Calculated properties

formula  symmetry  case  method  remark  result
Al₅PAs₂Sb₂  Imm2  -  DFT-PBEsol  -  direction-averaged hole mass mh (harmonic mean) 0.345 m₀; modulus of rigidity (Hill average) 35.62 GPa; Hill-averaged Young's modulus 90.55 GPa; Poisson's ratio from the Hill-averaged bulk and shear moduli 0.271; calculated Vickers hardness (empirical relation) 5.378 GPa
HgZn₃S₂Te₂  R3m  -  DFT-PBEsol  -  volume 24.8 Å^3/atom
Zn₅S₂SeTe₂  Cm  (001) plane strained biaxially by -2%  DFT-r2SCAN  -  volume 23.0 Å^3/atom
In₂GeTe  I4̄2d  (001) plane strained biaxially by +0.8%  DFT-r2SCAN  -  unit-cell edge length a 6.446 Å; lattice parameter c 12.71 Å; D_calc 5.409 g/cm3; nearest-neighbor distance averaged over all atoms 2.705 Å; shortest In–X distance (X in the first shell) 2.623 Å; maximum distance from In to its first-shell neighbors 2.952 Å
CaBeSi  F4̄3m  -  HSE12s  -  volume 20.5 Å^3/atom
Mg₅ZnSe  P4/mmm  -  DFT-HSE06  -  calculated energy band gap 0.00 eV
Ti₂Sn₃S₁₀  P3̄m1  -  MACE-MPA-0+D3(BJ) (machine-learned potential)  without LO-TO splitting  highest phonon wavenumber at q = 0 (without LO–TO splitting) 365 cm^-1
Cs₅K₃S₂Se₂  Cm  -  DFT-PBEsol  -  speed of sound (shear waves, polycrystal) 1.327 km s⁻¹; ΘD (elastic) 128.0 K